DFT results

r2SCAN meta-GGA gives NiCrTiS4 (nickel chromium titanium sulfide) (Imma, #74) an elastic tensor component C44 of 48.3 GPa, an elastic tensor component C55 of 43.1 GPa and an elastic tensor component C66 of 50.5 GPa. r2SCAN meta-GGA gives intermetallic HfCoZn3 (P21/m, #11) an elastic tensor component C46 of 15.8 GPa. r²SCAN+rVV10 gives C13H15NO2 (P-1, #2) an elastic tensor component C24 of 0.3 GPa, an elastic tensor component C25 of -1.0 GPa, an elastic tensor component C26 of 2.2 GPa, an elastic tensor component C34 of -9.7 GPa, an elastic tensor component C35 of 6.9 GPa and an elastic tensor component C36 of -4.6 GPa. r²SCAN+rVV10 gives La5Se6 (lanthanum selenide) (C2/m, #12) an elastic tensor component C11 of 97.4 GPa, an elastic tensor component C12 of 30.1 GPa, an elastic tensor component C13 of 45.2 GPa, an elastic tensor component C22 of 97.2 GPa, an elastic tensor component C23 of 45.5 GPa and an elastic tensor component C33 of 81.8 GPa. r2SCAN meta-GGA gives RuSr2SbO6 (P21/c, #14) an elastic tensor component C11 of 243 GPa, an elastic tensor component C12 of 136 GPa, an elastic tensor component C13 of 129 GPa, an elastic tensor component C22 of 238 GPa, an elastic tensor component C23 of 110 GPa and an elastic tensor component C33 of 273 GPa. r2SCAN meta-GGA gives intermetallic Ti4Mo3Ir (Pmmm, #47) an elastic tensor component C44 of 79.4 GPa, an elastic tensor component C55 of 36.3 GPa and an elastic tensor component C66 of 29.3 GPa. r2SCAN meta-GGA gives HfPd2Au2 (C2/m) an elastic tensor component C44 of 86.9 GPa, an elastic tensor component C55 of 48.3 GPa, an elastic tensor component C66 of 83.7 GPa, an elastic tensor component C15 of 11.0 GPa, an elastic tensor component C25 of 1.8 GPa and an elastic tensor component C35 of -10.3 GPa. r2SCAN meta-GGA gives Zr3Bi (P21/m) an elastic tensor component C11 of 116 GPa, an elastic tensor component C12 of 72.7 GPa, an elastic tensor component C13 of 70.1 GPa, an elastic tensor component C22 of 134 GPa, an elastic tensor component C23 of 79.2 GPa and an elastic tensor component C33 of 109 GPa. r2SCAN meta-GGA gives intermetallic Y4Co3Cu (Pmm2, #25) an elastic tensor component C11 of 109 GPa, an elastic tensor component C12 of 55.6 GPa, an elastic tensor component C13 of 52.6 GPa, an elastic tensor component C22 of 104 GPa, an elastic tensor component C23 of 57.3 GPa and an elastic tensor component C33 of 77.4 GPa. r²SCAN+rVV10 predicts that TlTbSe2 (thallium terbium selenide) (R-3m, #166) has an elastic tensor component C11 of 83.7 GPa, an elastic tensor component C12 of 23.2 GPa, an elastic tensor component C13 of 30.9 GPa, an elastic tensor component C33 of 78.4 GPa, an elastic tensor component C44 of 30.7 GPa and an elastic tensor component C14 of 12.5 GPa. r2SCAN meta-GGA predicts that intermetallic Mg3Ir4Al7 (C2/m, #12) has an elastic tensor component C44 of 26.5 GPa, an elastic tensor component C55 of 64.0 GPa, an elastic tensor component C66 of 85.5 GPa, an elastic tensor component C15 of 4.5 GPa, an elastic tensor component C25 of 12.1 GPa and an elastic tensor component C35 of -23.4 GPa. r²SCAN+rVV10 gives C14H4N4F6 (P-1, #2) an elastic tensor component C45 of 0.2 GPa, an elastic tensor component C46 of -0.7 GPa and an elastic tensor component C56 of 1.8 GPa. r2SCAN meta-GGA predicts that intermetallic Sc4ZrCo5 (P4/mmm, #123) has an elastic tensor component C11 of 210 GPa, an elastic tensor component C12 of 58.6 GPa, an elastic tensor component C13 of 56.1 GPa, an elastic tensor component C33 of 203 GPa, an elastic tensor component C44 of 62.2 GPa and an elastic tensor component C66 of 63.4 GPa. r²SCAN+rVV10 gives KUTaS6 (potassium uranium tantalum sulfide) (P312, #149) an elastic tensor component C11 of 74.0 GPa, an elastic tensor component C12 of 44.6 GPa, an elastic tensor component C13 of 16.8 GPa, an elastic tensor component C33 of 15.2 GPa, an elastic tensor component C44 of 10.6 GPa and an elastic tensor component C15 of 7.5 GPa. r²SCAN+rVV10 gives Bi2Sn3Se6 (bismuth tin selenide) (R-3m, #166) an elastic tensor component C11 of 88.3 GPa, an elastic tensor component C12 of 25.0 GPa, an elastic tensor component C13 of 27.1 GPa, an elastic tensor component C33 of 50.0 GPa, an elastic tensor component C44 of 28.9 GPa and an elastic tensor component C14 of -13.8 GPa. r2SCAN meta-GGA gives Cu3SiSe4 (I-42m) an elastic tensor component C11 of 94.8 GPa, an elastic tensor component C12 of 63.8 GPa, an elastic tensor component C13 of 64.3 GPa, an elastic tensor component C33 of 99.8 GPa, an elastic tensor component C44 of 37.9 GPa and an elastic tensor component C66 of 36.9 GPa. r2SCAN meta-GGA gives KC8 (potassium carbide) (Fddd, #70) an elastic tensor component C44 of 5.7 GPa, an elastic tensor component C55 of 4.9 GPa and an elastic tensor component C66 of 288 GPa. r2SCAN meta-GGA predicts that AgBF5 (P4/n, #85) has an elastic tensor component C11 of 41.4 GPa, an elastic tensor component C12 of 33.4 GPa, an elastic tensor component C13 of 2.7 GPa, an elastic tensor component C33 of 196 GPa, an elastic tensor component C44 of 7.2 GPa and an elastic tensor component C66 of 4.8 GPa. r2SCAN meta-GGA gives intermetallic CaIrIn6 (P4/mmm, #123) an elastic tensor component C11 of 93.0 GPa, an elastic tensor component C12 of 41.3 GPa, an elastic tensor component C13 of 48.4 GPa, an elastic tensor component C33 of 93.1 GPa, an elastic tensor component C44 of 21.2 GPa and an elastic tensor component C66 of 26.0 GPa. r²SCAN+rVV10 gives Te2SO7 (Pmn21) an elastic tensor component C44 of 28.1 GPa, an elastic tensor component C55 of 28.3 GPa and an elastic tensor component C66 of 24.0 GPa. r2SCAN meta-GGA predicts that intermetallic LaAuSn (F-43m, #216) has an elastic tensor component C11 of 127 GPa, an elastic tensor component C12 of 49.0 GPa and an elastic tensor component C44 of 25.5 GPa. r²SCAN+U gives PtCr2O6 (platinum chromium oxide) (Pnnm, #58) an elastic tensor component C44 of 109 GPa, an elastic tensor component C55 of 79.1 GPa and an elastic tensor component C66 of 91.5 GPa. r2SCAN meta-GGA predicts that intermetallic CoRh2Ga3 (P4/mmm, #123) has an elastic tensor component C11 of 300 GPa, an elastic tensor component C12 of 143 GPa, an elastic tensor component C13 of 152 GPa, an elastic tensor component C33 of 271 GPa, an elastic tensor component C44 of 97.6 GPa and an elastic tensor component C66 of 93.2 GPa. r2SCAN meta-GGA predicts that Cu2ZnGeSe4 (I-4) has an elastic tensor component C16 of 0.4 GPa.